CdMn4Se4Te (space group Cm, no. 8)
functional: HISS
remark: not the ground state
maximum spin magnetic moment on a single atom: 4.605 Bohr magnetons

Sc4Ta4Sn3Ge (space group I4mm)
functional: HSE12s+SOC
volume per atom: 20.9 Å³/atom

sodium silver chloride NaAgCl2 (space group P-4m2, no. 115)
functional: RPA@r2SCAN
remark: doubtful: it includes the strain energy of another functional's geometry
ΔEf: -1.28 eV per atom

BaSrSe2O6 (space group R-3, no. 148)
functional: HSE
lowest optical phonon frequency at Γ (imaginary shown as negative): 73.44 cm⁻¹

Bi2Sb2S2TeSe3 (space group Cm, no. 8)
functional: rVV10
ΔEf: -0.33 eV per atom

lithium scandium telluride LiScTe2 (space group P-3m1, no. 164)
functional: PET-OMAD-S (machine-learned potential)
remark: without LO-TO splitting
top zone-centre optical mode: 314 cm⁻¹

potassium rubidium thallium sulfide KRb3Tl4S4 (space group P3m1, no. 156)
functional: GGA-PBEsol
volume per atom: 32.7 Å³/atom

Pt-Au compound PtAu5 (space group Cmmm, no. 65)
functional: SevenNet-l3i5 (machine-learned potential)
remark: without LO-TO splitting
top zone-centre optical mode: 123 cm⁻¹

zirconium tantalum nickel silicide ZrTaNiSi3 (space group Amm2, no. 38)
functional: GGA-PBEsol
average DOS within approximately ±0.2 eV of the Fermi level: 0.518 states/eV per atom
G_VRH: 74.71 GPa
Young's modulus E in the Hill approximation: 193.1 GPa
Poisson's ratio (Voigt–Reuss–Hill average): 0.293
longitudinal wave speed cL in a polycrystal: 5.803 km s⁻¹
S-wave velocity of the polycrystalline material: 3.142 km s⁻¹

niobium molybdenum silicide NbMoSi2 (space group P3m1, no. 156)
functional: mBEEF
computed bandgap energy: 0.00 eV

HfTiSn2C4 (space group P3m1)
functional: HSE
computed bandgap energy: 1.79 eV

Ag4Zn2Si2Se3S5 (space group P1, no. 1), +1.5% uniaxial strain along [100]
functional: PET-OMAD-S (machine-learned potential)
volume per atom: 21.5 Å³/atom